the gas-phase dissociative electron attachment e⁻ + ScH(OiPr)2 → ScH(OiPr) + OiPr⁻ was studied in r²SCAN-D4//ωB97X-D3(BJ) (remark: not checked against measurements), where its thermochemical reaction threshold ΔE(0 K) equals 3.26 eV.
Within r²SCAN-D4//ωB97X-D3(BJ), the gas-phase dissociative ionization e⁻ + LaEt2(OH) → LaEt2⁺ + OH + 2 e⁻ (remark: not checked against measurements) is found to have a thermochemical reaction threshold ΔE(0 K) of 9.83 eV.
the gas-phase electron-impact dissociative ionization e + GaCl2(NiPr2) → GaCl(NiPr2)⁺ + Cl + 2e was studied in r²SCAN-D4//ωB97X-D3(BJ) (remark: not checked against measurements), where its thermochemical reaction threshold ΔE(0 K) equals 10.80 eV.
Within PBE0-D3(BJ)//ωB97X-D3(BJ), the gas-phase DI process e⁻ + MgH(NiPr2) → 2e⁻ + MgH⁺ + NiPr2 (remark: not checked against measurements) is found to have a thermochemical reaction threshold ΔE(0 K) of 9.97 eV.
Within CCSD(T)//ωB97X-D3(BJ), the gas-phase dissociative electron attachment e⁻ + Si(iBu)F3 → Si(iBu)F2⁻ + F (remark: not checked against measurements) is found to have a thermochemical reaction threshold ΔE(0 K) of 5.40 eV.
the gas-phase dissociative ionization e⁻ + Mo(C6H6)(CO) → Mo(C6H6)⁺ + CO + 2 e⁻ was studied in CCSD(T)//ωB97X-D3(BJ) (remark: not checked against measurements; some of this molecule's thresholds have a large triples correction), where its thermochemical reaction threshold ΔE(0 K) equals 7.96 eV.
Mn(SiH3)(CO)3⁻ formation from gaseous Mn(SiH3)(CO)4 by electron-induced dipolar dissociation with loss of CO⁺ was studied in ωB97M-V//ωB97X-D3(BJ) (remark: not checked against measurements; the double hybrid and the other functionals disagree; a ground state's spin is unsure; spin-contaminated), where its thermochemical reaction threshold ΔE(0 K) equals 13.77 eV.
Within PBE0-D3(BJ)//ωB97X-D3(BJ), the gas-phase dissociative ionization e⁻ + MoCl5(OSiMe3) → MoCl5⁺ + OSiMe3 + 2 e⁻ (remark: not checked against measurements) is found to have a thermochemical reaction threshold ΔE(0 K) of 11.67 eV.
Within B2GP-PLYP-D3(BJ)//ωB97X-D3(BJ), the gas-phase dissociative electron attachment e⁻ + Ru(CO)(tBu-dad) → Ru(CO) + tBu-dad⁻ (tBu-dad: 1,4-di-tert-butyl-1,4-diazabutadiene) (remark: not checked against measurements; a ground state's spin is unsure) is found to have a thermochemical reaction threshold ΔE(0 K) of 3.10 eV.
Within CCSD(T)//ωB97X-D3(BJ), the gas-phase ion-pair formation e⁻ + SiMe3(iBu) → SiMe3⁻ + iBu⁺ (rearranged) + e⁻ (remark: not checked against measurements) is found to have a thermochemical reaction threshold ΔE(0 K) of 9.48 eV.
the gas-phase dissociative electron attachment e⁻ + SbCl2(NEtMe) → SbCl(NEtMe) + Cl⁻ was studied in ωB97M-V//ωB97X-D3(BJ) (remark: not checked against measurements), where its thermochemical reaction threshold ΔE(0 K) equals -0.09 eV.
Within r²SCAN-D4//ωB97X-D3(BJ), the gas-phase dissociative electron attachment e⁻ + InMe2(iPr-amd) → InMe(iPr-amd) + CH3⁻ (iPr-amd: N,N'-diisopropylacetamidinato) (remark: not checked against measurements) is found to have a thermochemical reaction threshold ΔE(0 K) of 2.64 eV.
Within ωB97M-V//ωB97X-D3(BJ), the gas-phase ion-pair formation e⁻ + P(NH2)(OtBu)2 → P(NH2)(OtBu)⁺ + OtBu⁻ + e⁻ (remark: not checked against measurements) is found to have a thermochemical reaction threshold ΔE(0 K) of 7.90 eV.
the gas-phase dissociative electron attachment e⁻ + 1,2,4,5-C6H2F4 → C6H2F3⁻ (SMILES Fc1[c]cc(F)c(F)c1) + F (parent molecule: 1,2,4,5-tetrafluorobenzene) was studied in CCSD(T)//ωB97X-D3(BJ) (remark: not checked against measurements), where its thermochemical reaction threshold ΔE(0 K) equals 3.07 eV.
the gas-phase ion-pair formation e⁻ + S(NMe2)2 → S(NMe2)⁻ + NMe2⁺ (rearranged) + e⁻ was studied in ωB97M-V//ωB97X-D3(BJ) (remark: not checked against measurements), where its thermochemical reaction threshold ΔE(0 K) equals 6.66 eV.
Within B2GP-PLYP-D3(BJ)//ωB97X-D3(BJ), the fragmentation of an isolated ScCl2(NiPr2) molecule into ScCl2⁻ and NiPr2 upon electron attachment (remark: not checked against measurements) is found to have a thermochemical reaction threshold ΔE(0 K) of 2.65 eV.
the gas-phase electron-impact dissociative ionization WCl5(NiPr2) + e⁻ → Cl⁺ + WCl4(NiPr2) + 2e⁻ was studied in B2GP-PLYP-D3(BJ)//ωB97X-D3(BJ) (remark: not checked against measurements), where its thermochemical reaction threshold ΔE(0 K) equals 15.01 eV.
the gas-phase dissociative ionization e⁻ + Ti(NCO)(NMe2)3 → Ti(NCO)(NMe2)2 + NMe2⁺ (rearranged) + 2 e⁻ was studied in PBE0-D3(BJ)//ωB97X-D3(BJ) (remark: not checked against measurements), where its thermochemical reaction threshold ΔE(0 K) equals 9.14 eV.
Within r²SCAN-D4//ωB97X-D3(BJ), the gas-phase dissociative ionization e⁻ + Fe(CO)3(NCMe) → Fe(CO)2(NCMe)⁺ (rearranged) + CO + 2 e⁻ (NCMe: acetonitrile) (remark: not checked against measurements) is found to have a thermochemical reaction threshold ΔE(0 K) of 8.24 eV.
Within CCSD(T)//ωB97X-D3(BJ), the gas-phase dissociative ionization e⁻ + SiMe3(StBu) → SiMe2(StBu)⁺ + CH3 + 2 e⁻ (remark: not checked against measurements) is found to have a thermochemical reaction threshold ΔE(0 K) of 9.69 eV.
the gas-phase ion-pair formation e⁻ + CoCp(C2Me2) → Co(C2Me2)⁺ + Cp⁻ + e⁻ (C2Me2: 2-butyne) was studied in PBE0-D3(BJ)//ωB97X-D3(BJ) (remark: not checked against measurements; a ground state's spin is unsure), where its thermochemical reaction threshold ΔE(0 K) equals 8.05 eV.
the gas-phase dissociative ionization e⁻ + ScCl2(NMe2) → ScCl2⁺ + NMe2 + 2 e⁻ was studied in r²SCAN-D4//ωB97X-D3(BJ) (remark: not checked against measurements), where its thermochemical reaction threshold ΔE(0 K) equals 10.76 eV.
the gas-phase dissociative electron attachment e⁻ + AsH(OiPr)2 → As(OiPr)2⁻ + H was studied in ωB97M-V//ωB97X-D3(BJ) (remark: not checked against measurements), where its thermochemical reaction threshold ΔE(0 K) equals 1.85 eV.
Within CCSD(T)//ωB97X-D3(BJ), the gas-phase ion-pair formation e⁻ + CuCp(N2) → CuCp⁻ + N2⁺ + e⁻ (remark: not checked against measurements; some of this molecule's thresholds have a large triples correction; a structure keeps a stray imaginary mode) is found to have a thermochemical reaction threshold ΔE(0 K) of 16.01 eV.